DFT results

rev-vdW-DF2 run on monoclinic Y₂AlFeI₂ (Cm, no. 8) finished: magnetic moment = 0.1 μ_B/atom
r2SCAN run on tetragonal MnFe₃Ni(110) (I4mm, no. 107), film 3.9 angstroms in thickness finished: magnetic moment = 2.8 μ_B/atom
r2SCAN run on orthorhombic ordered MnSi₀.₅Ge₁.₅ (Amm2, no. 38) (remark: not the ground state; doubtful: the cell isn't fully relaxed) finished: magnetic moment = 0.5 μ_B/atom
r2SCAN run on tetragonal UIr₂Ge₂(100) (P4/nmm, no. 129), film 8.3 angstroms in thickness (remark: not the ground state) finished: magnetic moment = 0.4 μ_B/atom
HISS run on orthorhombic Sr₂GdO₄ (Pbam, no. 55) finished: magnetic moment = 0.9 μ_B/atom
r2SCAN run on Pt2NiAg (R-3m), (11-20) surface, 6.8 Å film finished: magnetic moment = 0.4 μ_B/atom
r2SCAN run on Pd3Ni2 (C2/c), (010) surface, 13.1 Å film finished: magnetic moment = 0.5 μ_B/atom
PBEsol run on tetragonal CoAgCu₄(110) (P4mm, no. 99), film 7.3 angstroms in thickness finished: magnetic moment = 0.3 μ_B/atom
r2SCAN run on VH4O2Cl2 (C2/m) (remark: not the ground state) finished: magnetic moment = 0.3 μ_B/atom
r²SCAN+D3(BJ) run on monoclinic VSnPtS₆ (Cm, no. 8) finished: magnetic moment = 0.1 μ_B/atom
HSE06 run on SrRuFeGe2 (I-4m2), (100) surface, 6.1 Å film finished: magnetic moment = 0.7 μ_B/atom
PBEsol run on hexagonal FeCo₄Pt (P6/mmm, no. 191) finished: magnetic moment = 1.6 μ_B/atom